Q: What does Tersoff (force field) give for ordered Si₀.₅Ge₀.₅ [Pmma]?
A: The atomic volume is 21.3 Å³ per atom.